Computed values

1. PdTl2 (I4/mcm), (110) surface plane: r2SCAN meta-GGA (remark: on the second side of (110), O next to Tl, H to Pd) dissociative chemisorption energy of H2O with fragments on neighbouring sites at the r²SCAN level 0.29 eV
2. IrNb3Mo2Te8 (P1): r2SCAN+rVV10 formation energy per atom -0.4 eV/atom
3. Ni2Sn (P63/mmc), (11-20) surface plane: r2SCAN meta-GGA r2SCAN energy change on adsorption of CO2 without dissociation -0.18 eV
4. Sc4Co7Sb4 (P-43m): r2SCAN meta-GGA crystal density 7.69 g/cm^3, energy above the convex hull of competing phases 149 meV atom⁻¹, cohesive energy per atom 4.41 eV/atom, DOS at EF 0.33 per eV per atom